First-principles data

At the hybrid DFT (HSE06) level, filled skutterudite EuRu4P12 shows a maximum site-projected spin moment of 6.671 μ_B.